Simulation summary

With r²SCAN, we obtain for In2 N3 Ti5 [R-3m] a plasma energy ħω_p of 2.9 eV, a vF,rms of 0.28 ×10⁶ m/s, a N(EF) for both spins of 0.55 per eV per atom, a λ of 0.53, a λtr of 0.52 and a phonon energy at 50% of the integrated transport EPC strength λtr of 30 meV.
Calculations on TbNiC2 [Amm2] with r²SCAN yield a plasma energy ħω_p of 3.2 eV, a vF,rms of 0.41 ×10⁶ m/s, a N(EF) for both spins of 0.28 per eV per atom, a λ of 0.55, a λtr of 0.68 and a phonon energy at 50% of the integrated transport EPC strength λtr of 19 meV.
Calculations on delta-chromium with r²SCAN yield a plasma energy ħω_p of 3.8 eV, a vF,rms of 0.38 ×10⁶ m/s, a N(EF) for both spins of 0.43 per eV per atom, a λ of 0.28, a λtr of 0.28 and a phonon energy at 50% of the integrated transport EPC strength λtr of 31 meV. When Cr (Im-3m) is measured, the electron–phonon coupling constant is 0.13 (femtosecond pump-probe reflectivity).
Calculations on B4 Rh1 Y1 [Pbam] with PBEsol yield an a-axis plasma energy of 3.2 eV, a Drude plasma frequency along b of 3.4 eV and an ωp (E ∥ c) of 2.5 eV.
With r²SCAN, we obtain for P4 S1 Y5 [I4/m] an a-axis plasma energy of 3.6 eV and an ωp (E ∥ c) of 3.7 eV.
With r²SCAN, we obtain for C14 LuMg2 a plasma energy ħω_p of 4.0 eV, a vF,rms of 0.43 ×10⁶ m/s, a logarithmic average phonon frequency ω_log of 12 meV, a root-mean-square phonon energy ħω_2 weighted by electron–phonon coupling of 17 meV, an electron-phonon coupling constant λ times mean square phonon energy of 93 meV² and a phonon energy at which the cumulative electron-phonon coupling λ(ω) reaches half its total of 9.0 meV.
With r²SCAN, we obtain for Mg4 Pt1 Rh1 Si2 [P-6m2] an a-axis plasma energy of 5.9 eV and an ωp (E ∥ c) of 0.95 eV.
With PBEsol, we obtain for B1 Co1 Fe1 [Fmmm] a majority-spin plasma energy of 3.6 eV, a Fermi-level DOS of majority-spin electrons of 0.31 per eV per atom, a majority-spin electron–phonon coupling constant λ of 0.24, a transport EPC parameter in the majority spin channel of 0.24, a ħω_p (minority spin) of 2.1 eV and a minority-spin electronic density of states N_↓(EF) of 0.39 per eV per atom.
Calculations on Ba2 Bi1 [I4/mmm] with PBEsol + spin-orbit coupling yield an a-axis plasma energy of 2.2 eV and an ωp (E ∥ c) of 0.66 eV.
Calculations on S2 Sc3 Se2 [C2/m] with r²SCAN yield a plasma energy ħω_p of 3.1 eV, a vF,rms of 0.53 ×10⁶ m/s, a N(EF) for both spins of 0.28 per eV per atom, a λ of 0.24, a λtr of 0.30 and a phonon energy at 50% of the integrated transport EPC strength λtr of 24 meV.
Calculations on MgIr2 [P63/mmc] with PBEsol + spin-orbit coupling yield a plasma energy ħω_p of 3.6 eV, a vF,rms of 0.33 ×10⁶ m/s, a logarithmic average phonon frequency ω_log of 13 meV, a root-mean-square phonon energy ħω_2 weighted by electron–phonon coupling of 15 meV, an electron-phonon coupling constant λ times mean square phonon energy of 130 meV² and a phonon energy at which the cumulative electron-phonon coupling λ(ω) reaches half its total of 14 meV.
Calculations on Ni1 Sn3 Sr1 [I4mm] with r²SCAN yield a plasma energy ħω_p of 4.3 eV, a vF,rms of 0.69 ×10⁶ m/s, a logarithmic average phonon frequency ω_log of 11 meV, a root-mean-square phonon energy ħω_2 weighted by electron–phonon coupling of 14 meV, an electron-phonon coupling constant λ times mean square phonon energy of 61 meV² and a phonon energy at which the cumulative electron-phonon coupling λ(ω) reaches half its total of 11 meV.
With r²SCAN, we obtain for Al1 N2 Ti1 [P4/mmm] a plasma energy ħω_p of 6.0 eV, a vF,rms of 0.70 ×10⁶ m/s, a N(EF) for both spins of 0.25 per eV per atom, a λ of 0.49, a λtr of 0.67 and a phonon energy at 50% of the integrated transport EPC strength λtr of 25 meV.
Calculations on Sr2Pd3Ag [R-3m] with r²SCAN yield an a-axis plasma energy of 3.8 eV and an ωp (E ∥ c) of 4.2 eV.
With r²SCAN, we obtain for Ni3In2Se2 shandite a plasma energy ħω_p of 3.2 eV, a vF,rms of 0.35 ×10⁶ m/s, a N(EF) for both spins of 0.54 per eV per atom, a λ of 0.32, a λtr of 0.33 and a phonon energy at 50% of the integrated transport EPC strength λtr of 12 meV.
Calculations on As1 P3 Sc4 [Cmmm] with r²SCAN yield a plasma energy ħω_p of 2.5 eV, a vF,rms of 0.67 ×10⁶ m/s, a N(EF) for both spins of 0.10 per eV per atom, a λ of 0.11, a λtr of 0.11 and a phonon energy at 50% of the integrated transport EPC strength λtr of 35 meV.
With r²SCAN, we obtain for Ge3 Ho1 Ni1 [Cmmm] an a-axis plasma energy of 5.0 eV, a Drude plasma frequency along b of 2.5 eV and an ωp (E ∥ c) of 4.7 eV.
With PBEsol + spin-orbit coupling, we obtain for TaRh2Zn [I4/mmm] a plasma energy ħω_p of 4.9 eV, a vF,rms of 0.65 ×10⁶ m/s, a logarithmic average phonon frequency ω_log of 14 meV, a root-mean-square phonon energy ħω_2 weighted by electron–phonon coupling of 17 meV, an electron-phonon coupling constant λ times mean square phonon energy of 69 meV² and a phonon energy at which the cumulative electron-phonon coupling λ(ω) reaches half its total of 16 meV.
Calculations on Sc8 Te1 [P-62m] with r²SCAN yield a plasma energy ħω_p of 2.4 eV, a vF,rms of 0.23 ×10⁶ m/s, a N(EF) for both spins of 1.03 per eV per atom, a λ of 0.38, a λtr of 0.53 and a phonon energy at 50% of the integrated transport EPC strength λtr of 15 meV.
Calculations on P1 Zr3 [P42/n] with PBEsol yield an a-axis plasma energy of 1.7 eV and an ωp (E ∥ c) of 1.7 eV.
Calculations on CaBe2Ge2-type LaNi2As2 with r²SCAN yield a plasma energy ħω_p of 3.7 eV, a vF,rms of 0.48 ×10⁶ m/s, a logarithmic average phonon frequency ω_log of 5.8 meV, a root-mean-square phonon energy ħω_2 weighted by electron–phonon coupling of 9.4 meV, an electron-phonon coupling constant λ times mean square phonon energy of 92 meV² and a phonon energy at which the cumulative electron-phonon coupling λ(ω) reaches half its total of 5.2 meV.
Calculations on BaZn2Sn2 [P4/nmm] with r²SCAN yield an a-axis plasma energy of 5.6 eV and an ωp (E ∥ c) of 2.0 eV.
With r²SCAN, we obtain for Ca1 La1 Pt2 [Amm2] a plasma energy ħω_p of 4.0 eV, a vF,rms of 0.55 ×10⁶ m/s, a N(EF) for both spins of 0.49 per eV per atom, a λ of 0.28, a λtr of 0.27 and a phonon energy at 50% of the integrated transport EPC strength λtr of 9.6 meV.
Calculations on fluorite-type PtSn2 [Fm-3m] with PBEsol + spin-orbit coupling yield a plasma energy ħω_p of 5.4 eV, a vF,rms of 0.85 ×10⁶ m/s, a logarithmic average phonon frequency ω_log of 9.5 meV, a root-mean-square phonon energy ħω_2 weighted by electron–phonon coupling of 12 meV, an electron-phonon coupling constant λ times mean square phonon energy of 48 meV² and a phonon energy at which the cumulative electron-phonon coupling λ(ω) reaches half its total of 9.5 meV.
With r²SCAN, we obtain for Cu1 Ni1 Y2 [Amm2] an a-axis plasma energy of 4.5 eV, a Drude plasma frequency along b of 4.2 eV and an ωp (E ∥ c) of 3.1 eV.
Calculations on CuSi [Immm] with r²SCAN yield an a-axis plasma energy of 6.7 eV, a Drude plasma frequency along b of 6.7 eV and an ωp (E ∥ c) of 6.3 eV.
With r²SCAN, we obtain for In2 Pt1 Sr1 [Cmcm] an a-axis plasma energy of 4.3 eV, a Drude plasma frequency along b of 3.4 eV and an ωp (E ∥ c) of 5.0 eV.
Calculations on AuCd-type MoIr with r²SCAN yield an a-axis plasma energy of 7.1 eV, a Drude plasma frequency along b of 7.3 eV and an ωp (E ∥ c) of 6.6 eV.
Calculations on As4 Rh6 Sr1 [P-6m2] with r²SCAN yield an a-axis plasma energy of 3.1 eV and an ωp (E ∥ c) of 3.1 eV.
With r²SCAN, we obtain for Dy1 Ga1 Pt1 [Pnma] an a-axis plasma energy of 4.6 eV, a Drude plasma frequency along b of 4.4 eV and an ωp (E ∥ c) of 3.5 eV.
Calculations on alpha-tungsten monoboride [I41/amd] with r²SCAN yield a plasma energy ħω_p of 5.9 eV, a vF,rms of 0.70 ×10⁶ m/s, a N(EF) for both spins of 0.28 per eV per atom, a λ of 0.47, a λtr of 0.51 and a phonon energy at 50% of the integrated transport EPC strength λtr of 20 meV.
Calculations on Ru7 Ta1 [P-6m2] with r²SCAN yield an a-axis plasma energy of 5.3 eV and an ωp (E ∥ c) of 6.9 eV.